compound  space group  theory  r2SCAN band gap with spin-orbit coupling [eV]
C13H11NO  No. 2  r²SCAN + SOC  3.34
AlCl2F  No. 71  r²SCAN + SOC  6.12